Si vacancy with added H near the interface of HfO2/SiO2 on Si(001), 3.0 Å inside the Si from interface 1, where its top (001) surface meets SiO2; DFT-r2SCAN (remark: one site in one model; this method missed its lab check); Si-H bond length (charge state 0) 1.487 Å; harmonic Si-H stretch wavenumber (charge state 0) 2158 cm-1; anharmonic Si-H stretch wavenumber (charge state 0) 2065 cm-1; harmonic Si-D stretch wavenumber (charge state 0) 1553 cm-1; anharmonic Si-D stretch wavenumber (charge state 0) 1505 cm-1